Computed values

With hybrid DFT (HSE06), we obtain for rhombohedral AuCsTe [R-3c, #167] a calculated band gap of 2.51 eV.
With DFT (r2SCAN), we obtain for Cr2IrB2 [Pnnm] a calculated band gap of 0.00 eV.
With r2SCAN+U, we obtain for orthorhombic FeHO2 [I212121, #24] a calculated band gap of 3.28 eV.
With hybrid DFT (HSE06), we obtain for tetragonal F6KPdRh [P4mm, #99] a calculated band gap of 0.00 eV.
With r2SCANh, we obtain for Ca2RuH4 [I4/mmm] a calculated band gap of 0.41 eV.
With r2SCAN+rVV10, we obtain for tetragonal BeSe3Si [P42/mnm, #136] a calculated band gap of 2.02 eV.
Calculations on monoclinic MgN5NbTi2 [Cm, #8] with hybrid DFT (HSE06) yield a calculated band gap of 2.39 eV.
Calculations on tetragonal HLiS [P4/nmm, #129] with DFT (r2SCAN) yield a calculated band gap of 3.36 eV.
Calculations on cubic AlF6KTl2 [Fm-3m, #225] with hybrid DFT (HSE06) yield a calculated band gap of 5.89 eV.
With hybrid DFT (HSE06), we obtain for tetragonal Na4Rb2Te3 [I4/mmm, #139] a calculated band gap of 2.74 eV.
With hybrid DFT (HSE06), we obtain for trigonal Br2PtTe2Zn [P3m1, #156] a calculated band gap of 0.82 eV.
With r2SCANh, we obtain for orthorhombic B3C2N3 [Imm2, #44] a calculated band gap of 2.38 eV.
Calculations on tetragonal Ba2Bi4Cd3Mg [P4/nmm, #129] with r2SCAN+rVV10 yield a calculated band gap of 0.00 eV.
Calculations on Sr2NI [R-3m] with hybrid DFT (HSE06) yield a calculated band gap of 2.79 eV.
With DFT-PBE, we obtain for hexagonal As2Co3Mn3Si [P-62m, #189] a calculated band gap of 0.00 eV.
With hybrid DFT (HSE06), we obtain for rhombohedral As2BaPd3Te2 [R-3m, #166] a calculated band gap of 0.18 eV.
Calculations on NaCu2VSe4 [P-42m] with DFT (r2SCAN) yield a calculated band gap of 0.89 eV.
Calculations on orthorhombic CCl2Li6 [Immm, #71] with hybrid DFT (HSE06) yield a calculated band gap of 1.36 eV.
Calculations on tetragonal Cd2SiTe4 [I-4, #82] with hybrid DFT (HSE06) yield a calculated band gap of 1.84 eV.
Calculations on trigonal AgAlP2Se6 [P-31c, #163] with r2SCAN+rVV10 yield a calculated band gap of 1.53 eV. Experimentally, AgAlP2Se6 (monoclinic) has a band gap of 2.42 eV.
Calculations on orthorhombic MnO3Pd [Fddd, #70] with r2SCAN+U yield a calculated band gap of 0.12 eV.
Calculations on K2NiO3 [C2/m] with DFT (r2SCAN) yield a calculated band gap of 0.74 eV.
With DD-r2SCANH, we obtain for rhombohedral F6NaP [R-3, #148] a calculated band gap of 15.40 eV.
With hybrid DFT (HSE06), we obtain for monoclinic MgS7Y4 [Cm, #8] a calculated band gap of 1.83 eV.
Calculations on Cs3NiO2(O2)2 [P-1] with r2SCAN+U yield a calculated band gap of 0.74 eV.
With r2SCAN+rVV10, we obtain for monoclinic CrLiP2Se6 [C2, #5] a calculated band gap of 1.42 eV.
Calculations on orthorhombic HS2Sc [Cmc21, #36] with hybrid DFT (HSE06) yield a calculated band gap of 2.17 eV.
Calculations on monoclinic K3MgO6SbSr [C2, #5] with hybrid DFT (HSE06) yield a calculated band gap of 4.42 eV.
Calculations on B2 CoZr [Pm-3m, #221] with DFT (r2SCAN) yield a calculated band gap of 0.00 eV.
Calculations on monoclinic Br6InLuRb2 [P21/c, #14] with hybrid DFT (HSE06) yield a calculated band gap of 3.93 eV.
Calculations on monoclinic NO2YZr [C2/c, #15] with DFT (r2SCAN) yield a calculated band gap of 2.78 eV.
With hybrid DFT (HSE06), we obtain for monoclinic Be3F2H4 [C2, #5] a calculated band gap of 7.50 eV.